Computed values

Q: What does r2SCAN meta-GGA give for Cu2HgSiS4 (Pc) (remark: without LO-TO splitting)?
A: The highest optical phonon frequency at Γ is 512 cm^-1.